First-principles data

## short-circuited Ru(0001)/Pca2_1-HfO2(111)/Ru(0001) heterostructure, 6 cation planes thick, hcp Ru strained to fit the film, abrupt single-domain model, polarization counted from cubic fluorite, at the interface that the polarization points away from
r2SCAN+rVV10 results
remark: not checked against measurements
interlayer spacing between the last cation layer of the film and the first electrode layer: 2.90 angstrom
buckling of the interfacial electrode plane: 0.14 angstrom
total Bader charge in the interface-side half of the electrode slab: 1.31 e/nm²
mean Bader charge on the outermost oxygen atoms of the film: -1.24 e
maximum O–cation rumpling at the film's termination (positive for O outward): 0.99 angstrom

## low-density a-InGaZnO4 (ρ = 5.24 g/cm³), In atom (neighbours O at 2.01, 2.04, 2.11 and 2.12 Å; nearest metal Ga at 3.05 Å; 2.68 Å from the defect) at an O vacancy (charge +1; the missing O was bonded to 1 In, 2 Ga and 1 Zn; nearest metals Ga at 1.8 Å, Ga at 1.9 Å, In at 2.7 Å, Zn at 2.9 Å and Zn at 3.7 Å)
r2SCAN meta-GGA results
remark: not checked against measurements; a learned potential made the glass; this method's Ga and In couplings were 30 to 70% too small in two measured radicals; the isotropic part lacks core polarization; this form is never the stable one in HSE06
¹¹⁵In isotropic hyperfine coupling constant: -70.4 MHz
smallest-magnitude eigenvalue of the In-115 hyperfine matrix: -66.8 MHz
¹¹⁵In A-tensor principal value (middle by absolute value): -71.3 MHz
¹¹⁵In HFCC (largest-magnitude principal component): -73.0 MHz

## Zr(OH) + Cl⁺ + 2e⁻ channel in the electron ionization of gas-phase ZrCl(OH)
B2GP-PLYP-D3(BJ)//ωB97X-D3(BJ) results
remark: not checked against measurements; a ground state's spin is unsure; spin-contaminated
reaction threshold energy from thermochemistry at 0 K: 18.13 eV

## F adatom on clean m-HfO2(001), 0.95 adsorbates per nm²
r2SCAN+rVV10 results
remark: the surface is metastable, as it has a lower form; a bond of the surface opens
shortest F(adsorbate)-Hf(surface) bond length: 2.02 angstrom